Fm-3m Au(110) on Cmc21 Sr2Nb2O7(010) by r²SCAN+rVV10 with HSE06 band edges (remark: this method failed a lab check: a barrier's change between two metals on one substrate) -> n-type barrier height 0.630 eV, p-type barrier height 3.42 eV